DFT (r2SCAN) run on tantalum nitride (TaN) [P-62m, #189], Cd diffusion via vacancies, substituting for Ta, as a complex with a vacant Ta site (remark: not checked against measurements; may not be converged with the cell's size) finished: Eb(solute–vacancy), with Eb > 0 for attraction = 0.10 eV